Simulation summary

[ωB97M-V//ωB97X-D3(BJ)] gaseous ZrCl3(hmds), name: (bis(trimethylsilyl)amido)trichlorozirconium: N 2p contribution to the orbital from which the electron is removed in vertical ionisation = 54 %, C 2p contribution to the orbital from which the electron is removed in vertical ionisation = 26 %, Cl 3p contribution to the orbital from which the electron is removed in vertical ionisation = 6 %, Zr 4d contribution to the orbital from which the electron is removed in vertical ionisation = 6 %, r_rms of the orbital vacated on vertical ionisation = 2.2 Å